monoclinic CuNOF4 (space group #9) | HSEsol | formation enthalpy: -1.0 eV/atom
trigonal Sc4Te3I2 (space group #164) | vdW-DF-cx | formation enthalpy: -1.2 eV/atom
monoclinic Pd3SnO8 (palladium tin oxide) (space group #14) | r2SCANh | formation enthalpy: -0.7 eV/atom
rhombohedral TlAgBi2SnS5 (space group #160) | DFT-r2SCAN | formation enthalpy: -0.4 eV/atom
Si3F10 (space group C2) | DFT-HSE06 | formation enthalpy: -3.1 eV/atom
tetragonal Zr4AlC4O (space group #87) | DFT-r2SCAN | formation enthalpy: -1.2 eV/atom
NiZnAl2 (space group Fm-3m) | DFT-r2SCAN | formation enthalpy: -0.2 eV/atom
cubic Ti8N7 (titanium nitride) (space group #225) | DFT-r2SCAN | formation enthalpy: -1.9 eV/atom